Calculated properties

1. wurtzite AlN, Sb-for-N substitution (Sb_N), charge +2, spin 1, about Cs symmetry, nucleus: Al with 4 N at 1.87 to 2.04 Å, 1 Sb at 2.56 Å and 3 Al at 2.57 to 2.58 Å, 2.56 Å from the atom with the most spin: DD-PBE0 on HSE06 geometries (remark: the isotropic part lacks core polarization) ²⁷Al isotropic hyperfine coupling constant -18.9 MHz, ²⁷Al anisotropic hyperfine constant b (A∥ = a + 2b) 2.81 MHz